Task: estimate the PBEsol result for orthorhombic CuNa₂P (Cmcm).
Answer: distance from sodium to the furthest atom in its first coordination sphere 3.258 Å

Task: estimate the PBE result for orthorhombic Al₂InP₃ (Pmm2) (+3% uniaxial deformation along [010]).
Answer: calculated electronic band gap 1.4 eV